DFT results

Formula & Space group & Method & Result \\
\hline
AuCu2Sn4 & R-3m & r2SCAN & shear modulus G 28.2 GPa; Young's modulus 75.9 GPa; ν 0.35; mass density 8.94 g/cc; inverse volume compressibility 81.9 GPa; universal elastic anisotropy (A_U) 0.49 \\
CaGa2Pd & Cmcm & r2SCAN & Ca-3d N(E_F) per eV per Ca atom 0.31; Pd-4d N(E_F) per eV per Pd atom 0.19; Ga-4s N(E_F) per eV per Ga atom 0.061; Ga-4p N(E_F) per eV per Ga atom 0.46 \\